DFT results

| compound | symmetry | functional | result |
|---|---|---|---|
| CsTlF3 | Fm-3m, cubic | r2SCAN | electron effective mass 0.72 electron masses |
| Ba2MgCu3Sn4 | P-4m2, tetragonal | r2SCAN | unscreened plasma energy of free electrons 4.52 eV; least unscreened plasma energy over polarisations 3.27 eV; lowest plasmon 11.60 eV; plasmonic quality −ε1/ε2 at 633 nm 0.04; sunlight absorbed by an opaque piece 43 %; daylight through a 10 nm film 40 % |
| Ag(PF6)2 | P-1, triclinic | r2SCAN+rVV10 | bulk over shear modulus 2.28; longitudinal sound speed 3.16 km/s; transverse sound speed 1.66 km/s; mean sound speed 1.86 km/s; Debye temperature 243 K; minimum lattice thermal conductivity 0.70 W/(m K) |
| CaRh2PdGa4 | R-3m, rhombohedral | r2SCAN | absorption of a small sphere in water (400 to 700 nm) 24 μm²/μm³; absorption of a small sphere in water (700 to 1350 nm) 5.0 μm²/μm³ |